Relaxed structures from a DFT study of Mg on Al's site at the P core of the 30° Shockley partial in AlP (F-43m)

They can include metastable forms and reference structures, such as a clean host or a free molecule. Learned potentials proposed many of the starting structures, and made any amorphous part.

The defect in the dipole's cell (Al287MgP288, charge -1), relaxed in r2SCAN:
576
Lattice="20.7067 -18.9869 0.9243 19.6401 18.9869 -0.847 0 0 15.4947" pbc="T T T"
P 12.066 9.094 -0.371
Al 14.32 9.869 -0.251
Al 27.743 9.871 -0.304
P 16.599 5.921 -0.203
P 23.32 5.913 -0.173
Al 18.838 6.701 -0.172
Al 25.55 6.699 -0.226
P 18.815 9.073 -0.184
P 25.519 9.067 -0.229
Al 21.053 9.858 -0.179
P 14.347 12.245 -0.226
Al 16.597 13.029 -0.152
Al 23.288 13.019 -0.172
Al 23.386 3.543 -0.117
P 21.056 12.23 -0.144
P 16.661 15.401 -0.064
P 23.311 15.39 -0.1
Al 14.681 0.381 0.022
Al 21.277 0.384 0.028
Al 18.911 16.206 -0.043
P 12.559 -0.473 0.078
P 16.959 -3.558 0.2
Al 25.948 -2.757 0.215
Al 12.562 -2.805 0.27
P 28.294 -6.697 0.366
P 30.561 -3.468 0.358
Al 10.362 -6.072 0.454
Al 30.541 -5.863 0.454
P 10.402 -3.754 0.46
P 8.102 -6.763 0.574
Al 5.888 -2.786 0.69
Al 32.832 -2.721 0.791
P 5.906 -0.403 0.802
Al 3.76 0.432 0.913
P 39.808 -0.406 1.024
Al 37.589 0.393 1.087
P 33.004 -0.366 1.176
P 4.082 2.787 1.155
Al 6.367 3.547 1.221
P 6.419 5.925 1.32
Al 33.314 3.613 1.416
P 10.993 2.842 1.547
P 33.352 5.976 1.456
Al 8.681 6.697 1.491
Al 10.941 9.904 1.547
P 9.223 -0.613 1.626
P 31.086 2.92 1.57
P 13.224 5.943 1.639
Al 28.884 6.759 1.599
P 28.869 9.117 1.617
Al 13.232 3.566 1.695
P 26.673 5.925 1.705
Al 15.466 6.715 1.72
P 15.453 9.088 1.698
Al 24.401 9.852 1.716
P 24.393 12.219 1.748
P 29.004 -0.417 1.848
P 17.79 2.756 1.82
P 24.51 2.757 1.824
Al 20.024 3.541 1.833
Al 26.732 3.552 1.758
P 19.962 5.912 1.773
Al 22.197 6.697 1.764
P 22.168 9.067 1.755
Al 17.696 9.867 1.751
P 17.712 12.239 1.787
Al 19.952 13.029 1.803
Al 24.646 0.388 1.934
P 20.004 15.401 1.887
Al 22.242 16.206 1.864
P 15.711 -0.399 2.035
P 22.424 -0.407 1.966
Al 17.928 0.388 1.982
P 18.092 -16.218 2.127
Al 20.325 -15.418 2.088
P 20.327 -3.56 2.105
Al 15.84 -2.765 2.14
Al 22.561 -2.773 2.106
Mg 11.414 0.44 2.068
P 20.392 -13.045 2.166
Al 22.634 -12.256 2.172
Al 15.939 -12.24 2.225
P 22.656 -9.882 2.201
Al 18.174 -9.086 2.206
Al 24.901 -9.095 2.241
P 18.152 -6.717 2.192
P 24.893 -6.721 2.214
Al 20.385 -5.929 2.172
P 13.628 -3.573 2.244
P 27.095 -3.554 2.189
Al 29.336 -2.73 2.226
Al 31.064 0.645 2.169
P 15.944 -9.873 2.252
Al 13.675 -5.937 2.275
Al 27.137 -5.924 2.281
Al 9.217 -2.883 2.302
P 29.406 -9.898 2.376
Al 11.469 -9.108 2.38
P 11.456 -6.75 2.415
P 31.668 -6.691 2.421
Al 6.979 -5.984 2.522
Al 33.929 -5.935 2.625
P 6.994 -3.629 2.575
Al 7.248 0.373 2.601
P 33.983 -3.563 2.711
Al 36.253 -2.782 2.804
P 2.746 -0.405 2.868
Al 0.537 0.402 2.924
P 36.465 -0.414 3.001
Al 34.244 0.364 3.1
P 7.539 2.709 3.138
P 34.391 2.756 3.318
Al 9.824 3.484 3.441
Al 32.239 6.745 3.413
Al 30.032 3.679 3.542
P 9.807 5.882 3.466
P 29.992 6.028 3.53
P 12.065 9.086 3.507
Al 12.059 6.695 3.553
Al 25.553 6.71 3.645
P 25.525 9.079 3.644
Al 14.316 9.87 3.624
Al 27.751 9.883 3.567
P 14.384 2.741 3.675
P 27.854 2.759 3.686
Al 16.632 3.532 3.734
P 16.59 5.908 3.671
P 23.324 5.917 3.699
Al 18.832 6.696 3.704
P 18.816 9.07 3.69
Al 21.054 9.86 3.696
P 14.338 12.248 3.651
P 21.067 12.235 3.73
Al 16.589 13.029 3.725
Al 23.303 13.029 3.7
Al 27.964 0.372 3.819
P 21.16 2.755 3.777
Al 23.385 3.546 3.753
P 16.644 15.402 3.817
P 23.359 15.406 3.773
Al 18.893 16.203 3.834
P 19.087 -0.405 3.911
P 25.74 -0.405 3.901
Al 21.301 0.387 3.891
P 21.432 -16.211 4.019
Al 23.681 -15.415 4.026
Al 19.2 -2.772 4.034
Al 14.532 0.37 3.965
Al 16.974 -15.426 4.077
P 17.04 -13.049 4.147
P 23.752 -13.041 4.112
Al 19.273 -12.254 4.11
P 19.29 -9.88 4.14
Al 21.528 -9.091 4.134
P 21.513 -6.719 4.116
Al 17.031 -5.933 4.131
Al 23.754 -5.934 4.138
P 16.978 -3.566 4.07
P 23.699 -3.564 4.064
Al 25.938 -2.764 4.095
Al 26.005 -12.257 4.172
P 26.035 -9.877 4.19
Al 14.828 -9.094 4.2
P 14.807 -6.731 4.195
P 28.298 -6.693 4.24
P 30.574 -3.458 4.228
Al 12.511 -2.795 4.2
P 12.339 -0.475 4.186
P 12.602 -9.887 4.286
Al 28.285 -9.081 4.291
Al 10.307 -5.914 4.335
Al 30.545 -5.858 4.327
P 10.26 -3.517 4.343
P 8.095 -6.741 4.447
Al 5.963 -2.793 4.552
P 6.227 -0.417 4.637
Al 32.867 -2.749 4.654
Al 3.968 0.393 4.765
Al 31.127 0.644 4.762
P 39.747 -0.408 4.909
Al 37.533 0.395 4.977
P 4.119 2.765 5.022
P 33.194 -0.428 5.07
Al 6.388 3.537 5.068
P 6.427 5.918 5.184
Al 33.337 3.619 5.281
P 33.36 5.98 5.333
Al 8.68 6.7 5.364
Al 10.94 9.904 5.42
P 10.979 2.668 5.487
P 31.128 2.901 5.456
P 13.198 5.894 5.516
Al 28.879 6.766 5.481
P 28.867 9.122 5.493
Al 13.234 3.509 5.588
Al 26.722 3.555 5.609
P 19.966 5.913 5.646
P 26.668 5.928 5.575
Al 15.448 6.69 5.592
Al 22.2 6.698 5.636
P 15.443 9.068 5.569
P 22.17 9.068 5.628
Al 17.689 9.857 5.623
Al 24.403 9.852 5.591
P 24.394 12.22 5.627
P 17.796 2.757 5.687
P 24.502 2.758 5.694
Al 20.03 3.543 5.703
P 17.71 12.231 5.656
Al 19.951 13.026 5.673
Al 22.246 16.209 5.722
P 22.404 -0.409 5.849
P 29.184 -0.354 5.752
Al 17.968 0.39 5.833
Al 24.618 0.389 5.817
P 20.008 15.4 5.75
P 15.766 -0.411 5.86
P 18.078 -16.218 6.001
Al 20.314 -15.417 5.963
P 20.388 -13.044 6.039
Al 22.628 -12.248 6.046
Al 20.384 -5.931 6.049
P 20.325 -3.562 5.985
Al 15.856 -2.778 6.002
Al 22.557 -2.775 5.983
Al 15.945 -12.237 6.099
P 15.945 -9.871 6.131
P 22.657 -9.875 6.074
Al 18.175 -9.086 6.082
Al 24.903 -9.088 6.116
P 18.152 -6.717 6.071
P 24.901 -6.712 6.087
Al 13.688 -5.97 6.144
P 13.653 -3.615 6.099
P 27.12 -3.534 6.06
Al 29.366 -2.695 6.099
Al 11.274 0.358 6.106
Al 11.469 -9.115 6.222
P 11.458 -6.758 6.219
Al 27.147 -5.91 6.154
P 29.406 -9.898 6.251
P 31.665 -6.692 6.296
Al 6.982 -5.988 6.407
Al 9.209 -2.894 6.406
Al 33.925 -5.935 6.509
P 6.982 -3.629 6.487
P 33.972 -3.562 6.609
Al 36.239 -2.776 6.689
P 2.773 -0.399 6.669
Al 7.131 0.412 6.708
Al 0.556 0.402 6.75
P 36.427 -0.406 6.914
Al 34.207 0.413 7.036
P 7.505 2.752 7.034
P 9.22 -0.585 7.098
P 34.395 2.784 7.203
Al 9.807 3.474 7.348
P 9.808 5.869 7.33
Al 32.233 6.754 7.285
Al 30.009 3.635 7.391
P 29.998 5.997 7.395
Al 12.058 6.691 7.428
P 12.064 9.082 7.379
Al 27.743 9.871 7.444
P 27.824 2.782 7.55
P 16.596 5.919 7.543
Al 25.55 6.7 7.521
P 25.52 9.069 7.519
Al 14.317 9.862 7.496
P 14.345 12.239 7.522
Al 27.987 0.418 7.636
P 14.425 2.751 7.557
Al 16.661 3.549 7.607
Al 23.387 3.544 7.629
P 23.32 5.914 7.574
Al 18.837 6.7 7.576
P 18.814 9.072 7.563
Al 21.052 9.858 7.569
P 21.056 12.23 7.604
Al 16.595 13.026 7.596
Al 23.289 13.018 7.575
P 23.312 15.389 7.649
P 25.768 -0.395 7.747
P 21.159 2.754 7.653
P 16.66 15.399 7.683
Al 18.91 16.204 7.704
P 19.066 -0.403 7.8
Al 14.7 0.395 7.796
Al 21.287 0.385 7.776
P 21.438 -16.212 7.883
Al 23.689 -15.417 7.885
P 23.709 -3.559 7.934
Al 19.195 -2.771 7.912
P 12.543 -0.45 7.93
Al 16.982 -15.421 7.958
P 17.044 -13.046 8.023
P 23.753 -13.044 7.976
Al 19.275 -12.253 7.985
Al 26.006 -12.267 8.038
P 19.295 -9.88 8.013
Al 21.531 -9.09 8.009
P 21.518 -6.718 7.989
Al 17.026 -5.932 8.009
Al 23.758 -5.929 8.01
P 16.969 -3.563 7.952
Al 12.566 -2.825 8.04
Al 25.948 -2.756 7.961
P 26.034 -9.885 8.062
Al 14.82 -9.097 8.08
P 14.799 -6.732 8.083
P 28.293 -6.698 8.115
P 30.561 -3.47 8.106
P 12.584 -9.866 8.161
Al 28.282 -9.085 8.164
Al 10.365 -6.078 8.202
Al 30.54 -5.864 8.202
P 10.4 -3.755 8.21
P 8.103 -6.761 8.322
Al 5.889 -2.793 8.432
Al 32.831 -2.722 8.538
P 5.937 -0.41 8.559
Al 3.779 0.427 8.665
P 39.809 -0.407 8.77
Al 37.589 0.392 8.834
P 33.003 -0.367 8.923
P 4.088 2.784 8.904
Al 6.367 3.55 8.965
P 6.418 5.925 9.066
Al 33.313 3.612 9.163
P 33.352 5.974 9.203
Al 8.681 6.686 9.238
P 11.024 2.713 9.347
P 31.086 2.92 9.317
Al 28.885 6.76 9.346
Al 10.94 9.899 9.294
P 9.255 -0.595 9.373
P 13.211 5.915 9.389
P 15.447 9.075 9.445
P 28.87 9.119 9.365
Al 13.266 3.539 9.462
Al 26.733 3.553 9.506
P 19.964 5.914 9.52
P 26.674 5.927 9.452
Al 15.459 6.7 9.468
Al 22.199 6.7 9.511
P 22.171 9.071 9.502
Al 17.692 9.861 9.499
Al 24.404 9.857 9.464
P 17.709 12.235 9.534
P 24.399 12.226 9.496
P 29.004 -0.417 9.595
P 17.795 2.757 9.568
P 24.512 2.759 9.571
Al 20.03 3.543 9.579
Al 19.95 13.027 9.551
P 20.003 15.4 9.634
Al 22.241 16.205 9.612
P 22.432 -0.407 9.714
Al 17.947 0.391 9.732
Al 24.652 0.39 9.681
Al 20.325 -15.419 9.835
P 15.729 -0.402 9.786
Al 11.361 0.385 9.758
P 18.092 -16.219 9.874
P 20.391 -13.046 9.913
Al 22.631 -12.256 9.919
P 22.655 -9.882 9.947
P 18.157 -6.721 9.94
Al 20.389 -5.931 9.92
P 20.334 -3.563 9.854
P 27.094 -3.552 9.936
Al 15.855 -2.771 9.889
Al 22.566 -2.773 9.854
Al 31.063 0.645 9.916
Al 15.941 -12.245 9.973
P 15.947 -9.88 10.001
Al 18.176 -9.089 9.954
Al 24.898 -9.093 9.987
P 24.892 -6.72 9.961
Al 13.68 -5.948 10.027
Al 27.135 -5.921 10.027
P 13.64 -3.578 9.999
Al 29.336 -2.73 9.973
P 29.406 -9.907 10.122
Al 11.471 -9.109 10.128
Al 9.232 -2.898 10.063
P 11.457 -6.749 10.164
P 31.667 -6.696 10.168
Al 6.986 -5.977 10.27
P 7.001 -3.613 10.322
Al 33.928 -5.938 10.372
Al 7.244 0.396 10.373
P 33.982 -3.565 10.458
Al 36.251 -2.783 10.551
P 2.748 -0.405 10.612
P 36.463 -0.415 10.747
Al 0.537 0.402 10.669
Al 34.243 0.364 10.847
P 7.542 2.72 10.888
P 34.391 2.755 11.065
Al 9.829 3.461 11.226
P 9.814 5.861 11.202
Al 32.239 6.744 11.16
Al 30.032 3.679 11.289
P 29.993 6.028 11.277
Al 12.061 6.69 11.306
P 12.064 9.081 11.253
Al 27.753 9.887 11.315
P 14.402 2.75 11.44
P 27.854 2.76 11.433
P 16.592 5.911 11.419
P 23.326 5.919 11.446
Al 25.554 6.712 11.392
P 18.816 9.071 11.437
P 25.527 9.082 11.391
Al 14.315 9.867 11.372
Al 21.055 9.862 11.443
P 14.337 12.245 11.397
Al 23.304 13.03 11.449
P 21.163 2.757 11.525
Al 16.65 3.537 11.488
Al 23.388 3.548 11.5
Al 18.834 6.698 11.451
P 21.068 12.236 11.477
Al 16.588 13.027 11.472
P 23.359 15.408 11.52
P 25.742 -0.404 11.65
Al 21.311 0.389 11.638
Al 27.965 0.373 11.567
P 16.643 15.4 11.564
Al 18.891 16.202 11.581
P 19.1 -0.406 11.656
Al 14.534 0.386 11.688
P 21.431 -16.211 11.766
Al 16.973 -15.427 11.825
Al 23.68 -15.414 11.772
P 16.986 -3.569 11.819
P 23.701 -3.564 11.813
Al 19.207 -2.774 11.782
Al 25.94 -2.763 11.844
P 12.272 -0.404 11.81
P 17.041 -13.051 11.896
P 23.75 -13.041 11.857
Al 19.273 -12.255 11.858
Al 26 -12.254 11.917
P 19.291 -9.881 11.888
P 26.033 -9.875 11.935
Al 14.831 -9.101 11.947
Al 21.529 -9.091 11.882
P 14.814 -6.739 11.941
P 21.514 -6.72 11.865
Al 17.036 -5.936 11.878
Al 23.755 -5.933 11.886
Al 12.496 -2.77 11.918
P 12.604 -9.888 12.034
Al 28.283 -9.077 12.031
P 28.296 -6.69 11.984
P 30.574 -3.457 11.974
Al 10.311 -5.915 12.086
Al 30.545 -5.857 12.072
P 10.26 -3.511 12.101
P 8.097 -6.735 12.196
Al 5.962 -2.787 12.305
Al 32.867 -2.749 12.401
P 6.222 -0.411 12.389
Al 3.961 0.396 12.513
Al 31.127 0.645 12.51
P 39.743 -0.408 12.652
Al 37.53 0.395 12.722
P 33.194 -0.428 12.817
P 4.116 2.767 12.768
Al 6.382 3.543 12.826
P 6.425 5.924 12.925
Al 33.337 3.619 13.028
P 33.36 5.98 13.081
Al 8.678 6.712 13.094
P 10.974 2.685 13.249
P 31.129 2.901 13.203
Al 28.879 6.767 13.228
P 28.867 9.123 13.239
Al 10.941 9.907 13.165
P 13.199 5.898 13.267
P 26.669 5.929 13.322
Al 15.45 6.692 13.343
P 15.444 9.07 13.317
Al 24.403 9.853 13.338
P 17.802 2.759 13.439
P 24.502 2.759 13.442
Al 13.235 3.514 13.351
Al 26.723 3.556 13.357
P 19.967 5.914 13.393
Al 22.201 6.699 13.383
P 22.17 9.069 13.375
Al 17.69 9.858 13.371
P 17.71 12.232 13.403
P 24.393 12.22 13.374
Al 19.951 13.026 13.42
P 29.184 -0.354 13.5
Al 20.033 3.544 13.452
P 20.007 15.4 13.496
Al 22.244 16.21 13.471
P 15.762 -0.407 13.579
P 22.405 -0.409 13.599
Al 17.965 0.391 13.565
Al 24.619 0.389 13.567
P 18.077 -16.218 13.748
Al 20.313 -15.417 13.71
P 20.326 -3.562 13.735
Al 15.85 -2.774 13.74
Al 22.558 -2.774 13.731
P 20.388 -13.043 13.787
Al 15.945 -12.237 13.848
Al 22.628 -12.247 13.794
P 22.657 -9.874 13.821
Al 18.176 -9.085 13.831
P 18.152 -6.717 13.82
P 24.901 -6.711 13.836
Al 20.385 -5.931 13.797
P 13.643 -3.602 13.815
P 27.12 -3.533 13.808
Al 29.366 -2.694 13.846
Al 11.24 0.368 13.846
P 15.946 -9.871 13.881
Al 24.903 -9.087 13.864
Al 13.685 -5.959 13.874
Al 27.147 -5.909 13.901
P 29.404 -9.889 13.985
Al 11.469 -9.114 13.969
P 11.459 -6.757 13.967
P 31.666 -6.689 14.041
Al 6.98 -5.986 14.157
P 6.977 -3.628 14.236
Al 9.199 -2.882 14.167
Al 33.925 -5.933 14.255
P 33.972 -3.561 14.355
Al 36.24 -2.775 14.436
P 2.76 -0.397 14.41
Al 0.547 0.404 14.494
Al 7.125 0.419 14.464
P 36.427 -0.405 14.662
Al 34.208 0.414 14.783
P 7.503 2.764 14.779
P 9.198 -0.586 14.851
P 34.396 2.785 14.951
Al 32.233 6.755 15.033
Al 9.8 3.534 15.099
Al 30.008 3.635 15.139
P 9.797 5.918 15.056
P 29.998 5.997 15.142
Al 12.057 6.706 15.177
P 14.423 2.751 15.308
P 27.823 2.782 15.297
Al 27.986 0.417 15.384
P 21.158 2.753 15.402
Al 16.653 3.549 15.356
P 19.053 -0.401 15.542
P 25.767 -0.396 15.496
P 21.435 -16.211 15.63
Al 23.686 -15.415 15.633
Al 16.982 -15.42 15.706
P 23.754 -13.042 15.723
Al 19.276 -12.252 15.734
P 21.518 -6.718 15.738
P 23.708 -3.559 15.683
Al 19.186 -2.769 15.657
P 17.044 -13.045 15.772
Al 26.009 -12.265 15.787
P 19.295 -9.879 15.762
P 26.035 -9.884 15.808
Al 14.817 -9.088 15.824
Al 21.532 -9.089 15.757
P 14.792 -6.721 15.821
Al 17.02 -5.927 15.754
Al 23.758 -5.929 15.759
P 12.583 -9.864 15.908
Al 28.284 -9.085 15.908
